According to HSE06, the (100) MgZn2O3 surface in Pmn21, No. 31 (film thickness 9.7 Å) has an ionization energy of 6.58 eV.

At the HSE06 level, the (100) CdZn2STe2 surface in I-4m2, No. 119 (film thickness 4.2 Å) shows an ionization energy of 5.57 eV.

At the HISS level, the (101) tetragonal scheelite BiVO4 surface (film thickness 9.3 Å) shows an ionization energy of 7.43 eV.

According to r2SCAN, the (11-20) SrZrPI surface in R3m, No. 160 (film thickness 8.1 Å) has an ionization energy of 2.27 eV.